Calculations on Ti2Cu3Al(010) surface (space group No. 65) (film thickness 19.0 Å) with PBEsol yield a magnetization M of 0.2 μB per atom.